formula & case & method & remark & computed mean energy of the minority-spin Tl p level in the gap above the valence band edge [eV] & computed onset of the minority-spin Tl p-derived gap state above the VBM [eV] & computed upper band edge of the in-gap Tl p level (minority spin) above the VB edge [eV] & occupancy of the minority-spin in-gap Tl p level [%] & localisation on Tl of the minority-spin Tl p defect level in the gap [%] \\
\hline
Fd-3m diamond containing 2.8×10²¹ cm⁻³ of substitutional Tl (1.56% of all C sites) & periodic array of neutral dopants, at the undoped r2SCAN lattice, no spin-orbit coupling & TASK on r2SCAN geometries & not checked against measurements; the valence band edge is ill-defined & 0.88 & 0.40 & 1.22 & 80 & 27 \\